{"compound": "Rb2VF2Cl4", "space_group": "C2/m", "method": "DFT-PBEsol", "remark": "doubtful", "directionally averaged hole effective mass (harmonic mean) [mₑ]": 3.844}
{"compound": "HfS2", "space_group": "R-3m", "system": "sheet, 1 layer", "method": "optB88-vdW", "directionally averaged hole effective mass (harmonic mean) [mₑ]": 0.256}
{"compound": "monoclinic Ta₂VO₆", "space_group": "C2/m, monoclinic", "method": "AK13", "remark": "doubtful", "directionally averaged hole effective mass (harmonic mean) [mₑ]": 7.490}
{"compound": "monoclinic Cs₂Rb₄Au₆SbAs₃", "space_group": "Pm, monoclinic", "method": "N12", "remark": "doubtful", "directionally averaged hole effective mass (harmonic mean) [mₑ]": 0.582}
{"compound": "HfPt2S6", "space_group": "R-3", "system": "sheet, 1 layer", "method": "r2SCAN+D3(BJ)-ATM", "directionally averaged hole effective mass (harmonic mean) [mₑ]": 2.334}
{"compound": "pseudobrookite-type Sc₂TiO₅", "method": "DFT-r2SCAN", "directionally averaged hole effective mass (harmonic mean) [mₑ]": 1.423}
{"compound": "tetragonal CdGa₂GeN₄", "space_group": "I4̄2m, tetragonal", "method": "DFT-HSE06", "directionally averaged hole effective mass (harmonic mean) [mₑ]": 0.437}
{"compound": "FrRuF6", "space_group": "R-3m", "method": "DFT-PBEsol", "remark": "doubtful", "directionally averaged hole effective mass (harmonic mean) [mₑ]": 8.934}
{"compound": "Cs3NaTe4", "space_group": "Immm", "method": "r2SCAN+D3(BJ)", "directionally averaged hole effective mass (harmonic mean) [mₑ]": 0.977}
{"compound": "BaPtTeO6", "space_group": "P312", "method": "optPBE-vdW", "remark": "doubtful", "directionally averaged hole effective mass (harmonic mean) [mₑ]": 3.874}
{"compound": "tetragonal Zr₂Ni₂GaSb", "space_group": "I4̄2d, tetragonal", "method": "DFT-r2SCAN", "directionally averaged hole effective mass (harmonic mean) [mₑ]": 0.790}
{"compound": "monoclinic Zr₂PtS₆", "space_group": "C2/m, monoclinic", "method": "rev-vdW-DF2", "remark": "doubtful", "directionally averaged hole effective mass (harmonic mean) [mₑ]": 0.688}
{"compound": "trigonal ScInCrWO₈", "space_group": "P3m1, trigonal", "method": "DFT-PBEsol", "remark": "doubtful", "directionally averaged hole effective mass (harmonic mean) [mₑ]": 1.682}
{"compound": "monoclinic Sr₂ZnPBi", "space_group": "P2₁/m, monoclinic", "method": "r2SCAN+SOC", "directionally averaged hole effective mass (harmonic mean) [mₑ]": 0.130}
{"compound": "monoclinic In₂Bi₂SSeTe₄", "space_group": "Cm, monoclinic", "method": "DFT-r2SCAN", "directionally averaged hole effective mass (harmonic mean) [mₑ]": 0.478}
{"compound": "monoclinic Mg₂HgZnSe₃S", "space_group": "Cm, monoclinic", "method": "DFT-PBEsol", "directionally averaged hole effective mass (harmonic mean) [mₑ]": 0.307, "Voigt–Reuss–Hill shear modulus [GPa]": 17.97, "E_Hill [GPa]": 48.59, "highest zone-center phonon frequency of the computed cell [cm-1]": 332.9, "enthalpy of mixing ΔH_mix from the I4̄2m end members Mg₂HgZnSe₄ and Mg₂HgZnS₄ [meV per atom]": 2.981, "Poisson's ratio (Voigt–Reuss–Hill average)": 0.352}